We ran r²SCAN+rVV10 on the reaction N-H* + AlMe3 → N-AlMe2* + CH4 (first ligand exchange) on aminated monoclinic HfO2(001), with 3.8 bridging NH2 and 3.8 bridging OH per nm² (periodic cell with a 1.06 nm² cross section) (remark: charges from the smooth valence density) and found that its QTAIM charge on the reacting N atom at the transition state is -1.50 e, its QTAIM charge on the reacting H atom at the transition state is 0.28 e, its QTAIM charge on the reacting Al atom at the transition state is 2.35 e and its QTAIM charge on the reacting C atom at the transition state is -0.50 e.